First-principles data

| Compound | Space group | Case | Theory | Remark | Result |
|---|---|---|---|---|---|
| monoclinic HfO2 | P21/c | vanadium incorporated on the Hf sublattice, in its lowest form at each charge | HSE06 hybrid DFT | the supercell may bias an open shell's anisotropy; not checked against measurements | transition level above the valence band top at a hydrostatic volume change of -1.5% (+1/0) 1.566 eV; transition level above the valence band top at a hydrostatic volume change of +1.5% (+1/0) 1.631 eV; transition level above the valence band top at -2% biaxial strain in the (001) plane (+1/0) 1.795 eV; transition level above the valence band top at +2% biaxial strain in the (001) plane (+1/0) 1.518 eV; transition level above the valence band top at -1% strain under uniaxial stress along [100] (+1/0) 1.622 eV; transition level above the valence band top at +1% strain under uniaxial stress along [100] (+1/0) 1.558 eV |
| β-Si3N4 | - | Zn incorporated on the Si sublattice, in its lowest form at each charge | HSE06 hybrid DFT | the supercell may bias an open shell's anisotropy; not checked against measurements | transition level above the valence band top at a hydrostatic volume change of -1.5% (-1/-2) 1.495 eV; transition level above the valence band top at a hydrostatic volume change of +1.5% (-1/-2) 1.477 eV; transition level above the valence band top at -2% biaxial strain in the (001) plane (-1/-2) 1.420 eV; transition level above the valence band top at +2% biaxial strain in the (001) plane (-1/-2) 1.570 eV; transition level above the valence band top at -1% strain under uniaxial stress along [100] in the most favourable orientation (-1/-2) 1.488 eV; transition level above the valence band top at +1% strain under uniaxial stress along [100] in the most favourable orientation (-1/-2) 1.501 eV |
| diamond cubic Si | Fd-3m | interstitial F neighboring the vacancy, in its lowest form at each charge | HSE06 hybrid DFT | - | transition level above the valence band top at a hydrostatic volume change of -1.5% (+1/0) 0.339 eV; transition level above the valence band top at +2% biaxial strain in the (001) plane in the most favourable orientation (+1/0) 0.228 eV |
| cubic Y2O3 | Ia-3 | Cl incorporated on the O sublattice, in its lowest form at each charge | HSE06 hybrid DFT | the supercell may bias an open shell's anisotropy; not checked against measurements | transition level above the valence band top at a hydrostatic volume change of -1.5% (+1/0) 4.937 eV; transition level above the valence band top at a hydrostatic volume change of +1.5% (+1/0) 4.875 eV; transition level above the valence band top at -2% biaxial strain in the (001) plane in the most favourable orientation (+1/0) 4.919 eV; transition level above the valence band top at +2% biaxial strain in the (001) plane in the most favourable orientation (+1/0) 4.807 eV; transition level above the valence band top at -1% strain under uniaxial stress along [110] in the most favourable orientation (+1/0) 4.921 eV; transition level above the valence band top at +1% strain under uniaxial stress along [110] in the most favourable orientation (+1/0) 4.887 eV |
| monoclinic ZrO2 | P21/c | C incorporated on the O sublattice neighboring C incorporated on the O sublattice, in its lowest form at each charge | HSE06 hybrid DFT | the supercell may bias an open shell's anisotropy; not checked against measurements | transition level above the valence band top at a hydrostatic volume change of -1.5% (+2/+1) 3.520 eV; transition level above the valence band top at -2% biaxial strain in the (001) plane (+2/+1) 3.574 eV; transition level above the valence band top at +2% biaxial strain in the (001) plane (+2/+1) 3.577 eV; transition level above the valence band top at -1% strain under uniaxial stress along [100] (+2/+1) 3.566 eV; transition level above the valence band top at +1% strain under uniaxial stress along [100] (+2/+1) 3.515 eV |
| InGaZnO4 | P2/m | interstitial F neighboring F incorporated on the O sublattice, with its cations ordered, in its lowest form at each charge | HSE06 hybrid DFT | the supercell may bias an open shell's anisotropy; not checked against measurements | transition level above the valence band top at a hydrostatic volume change of -1.5% (+2/+1) 0.092 eV; transition level above the valence band top at a hydrostatic volume change of +1.5% (+2/+1) 0.201 eV; transition level above the valence band top at -2% biaxial strain in the (001) plane (+2/+1) 0.215 eV; transition level above the valence band top at +2% biaxial strain in the (001) plane (+2/+1) 0.050 eV; transition level above the valence band top at -1% strain under uniaxial stress along [100] (+2/+1) 0.140 eV; transition level above the valence band top at +1% strain under uniaxial stress along [100] (+2/+1) 0.157 eV |
| bixbyite Sc2O3 | - | Zr incorporated on the Sc sublattice, in its lowest form at each charge | HSE06 hybrid DFT | not checked against measurements | transition level above the valence band top at a hydrostatic volume change of -1.5% (+1/-1) 5.262 eV; transition level above the valence band top at a hydrostatic volume change of +1.5% (+1/-1) 5.183 eV; transition level above the valence band top at -2% biaxial strain in the (001) plane in the most favourable orientation (+1/-1) 5.213 eV; transition level above the valence band top at +2% biaxial strain in the (001) plane in the most favourable orientation (+1/-1) 5.075 eV; transition level above the valence band top at -1% strain under uniaxial stress along [110] in the most favourable orientation (+1/-1) 5.208 eV; transition level above the valence band top at +1% strain under uniaxial stress along [110] in the most favourable orientation (+1/-1) 5.182 eV |
| β-Ga2O3 | C2/m | C on O's site next to Mg on Ga's site, in its lowest form at each charge | HSE06 hybrid DFT | the pair may not be bound; the supercell may bias an open shell's anisotropy; its two charges lie on unlike sites or axes; not checked against measurements | transition level above the valence band top at a hydrostatic volume change of -1.5% (0/-1) 3.383 eV; transition level above the valence band top at a hydrostatic volume change of +1.5% (0/-1) 3.290 eV; transition level above the valence band top at +2% biaxial strain in the (001) plane (0/-1) 2.749 eV; transition level above the valence band top at -1% strain under uniaxial stress along [100] (0/-1) 3.500 eV; transition level above the valence band top at +1% strain under uniaxial stress along [100] (0/-1) 3.165 eV |
| MgO | Fm-3m | Pd on Mg's site, in its lowest form at each charge | HSE06 hybrid DFT | the supercell may bias an open shell's anisotropy; not checked against measurements | transition level above the valence band top at a hydrostatic volume change of -1.5% (0/-1) 4.328 eV; transition level above the valence band top at a hydrostatic volume change of +1.5% (0/-1) 4.174 eV; transition level above the valence band top at -2% biaxial strain in the (001) plane in the most favourable orientation (0/-1) 4.145 eV; transition level above the valence band top at +2% biaxial strain in the (001) plane in the most favourable orientation (0/-1) 3.960 eV; transition level above the valence band top at -1% strain under uniaxial stress along [110] in the most favourable orientation (0/-1) 4.209 eV; transition level above the valence band top at +1% strain under uniaxial stress along [110] in the most favourable orientation (0/-1) 4.147 eV |
| alpha-Ge | - | interstitial H neighboring substitutional C, in its lowest form at each charge | HSE06 hybrid DFT | - | transition level above the valence band top at a hydrostatic volume change of -1.5% (0/-1) 0.445 eV; transition level above the valence band top at a hydrostatic volume change of +1.5% (0/-1) 0.518 eV; transition level above the valence band top at -2% biaxial strain in the (001) plane in the most favourable orientation (0/-1) 0.312 eV; transition level above the valence band top at +2% biaxial strain in the (001) plane in the most favourable orientation (0/-1) 0.362 eV; transition level above the valence band top at -1% strain under uniaxial stress along [110] in the most favourable orientation (0/-1) 0.401 eV; transition level above the valence band top at +1% strain under uniaxial stress along [110] in the most favourable orientation (0/-1) 0.457 eV |
| 4H-SiC | - | Y incorporated on the Si sublattice, in its lowest form at each charge | HSE06 hybrid DFT | the spin is unsure; not checked against measurements | transition level above the valence band top at a hydrostatic volume change of -1.5% (+1/0) 0.238 eV; transition level above the valence band top at a hydrostatic volume change of +1.5% (+1/0) 0.217 eV; transition level above the valence band top at -2% biaxial strain in the (001) plane (+1/0) 0.194 eV; transition level above the valence band top at +2% biaxial strain in the (001) plane (+1/0) 0.088 eV; transition level above the valence band top at -1% strain under uniaxial stress along [100] in the most favourable orientation (+1/0) 0.167 eV; transition level above the valence band top at +1% strain under uniaxial stress along [100] in the most favourable orientation (+1/0) 0.184 eV |
| alpha-Al2O3 | R-3c | O-site vacancy neighboring C incorporated on the O sublattice, in its lowest form at each charge | HSE06 hybrid DFT | the supercell may bias an open shell's anisotropy; its two charges lie on unlike sites or axes; not checked against measurements | transition level above the valence band top at a hydrostatic volume change of -1.5% (+2/+1) 2.951 eV; transition level above the valence band top at a hydrostatic volume change of +1.5% (+2/+1) 2.790 eV; transition level above the valence band top at -2% biaxial strain in the (001) plane (+2/+1) 2.909 eV; transition level above the valence band top at +2% biaxial strain in the (001) plane (+2/+1) 2.633 eV; transition level above the valence band top at -1% strain under uniaxial stress along [100] in the most favourable orientation (+2/+1) 2.892 eV; transition level above the valence band top at +1% strain under uniaxial stress along [100] in the most favourable orientation (+2/+1) 2.852 eV |
| low quartz (SiO2) | - | C incorporated on the O sublattice, in its lowest form at each charge | HSE06 hybrid DFT | the supercell may bias an open shell's anisotropy; not checked against measurements | transition level above the valence band top at a hydrostatic volume change of -1.5% (-1/-2) 5.649 eV; transition level above the valence band top at a hydrostatic volume change of +1.5% (-1/-2) 5.687 eV; transition level above the valence band top at -2% biaxial strain in the (001) plane (-1/-2) 5.605 eV; transition level above the valence band top at +2% biaxial strain in the (001) plane (-1/-2) 5.727 eV; transition level above the valence band top at -1% strain under uniaxial stress along [100] in the most favourable orientation (-1/-2) 5.640 eV; transition level above the valence band top at +1% strain under uniaxial stress along [100] in the most favourable orientation (-1/-2) 5.667 eV |
| bixbyite In2O3 | Ia-3 | Mo incorporated on the In sublattice, in its lowest form at each charge | HSE06 hybrid DFT | the supercell may bias an open shell's anisotropy; not checked against measurements | transition level above the valence band top at a hydrostatic volume change of -1.5% (+2/+1) 2.265 eV; transition level above the valence band top at a hydrostatic volume change of +1.5% (+2/+1) 2.326 eV; transition level above the valence band top at -2% biaxial strain in the (001) plane in the most favourable orientation (+2/+1) 2.245 eV; transition level above the valence band top at +2% biaxial strain in the (001) plane in the most favourable orientation (+2/+1) 2.362 eV; transition level above the valence band top at -1% strain under uniaxial stress along [110] in the most favourable orientation (+2/+1) 2.284 eV; transition level above the valence band top at +1% strain under uniaxial stress along [110] in the most favourable orientation (+2/+1) 2.314 eV |
| wurtzite AlN | P63mc | B on Al's site next to C on N's site, in its lowest form at each charge | HSE06 hybrid DFT | not checked against measurements | transition level above the valence band top at a hydrostatic volume change of -1.5% (0/-1) 1.986 eV; transition level above the valence band top at a hydrostatic volume change of +1.5% (0/-1) 1.961 eV; transition level above the valence band top at +2% biaxial strain in the (001) plane (0/-1) 1.814 eV; transition level above the valence band top at -1% strain under uniaxial stress along [100] in the most favourable orientation (0/-1) 2.007 eV; transition level above the valence band top at +1% strain under uniaxial stress along [100] in the most favourable orientation (0/-1) 1.947 eV |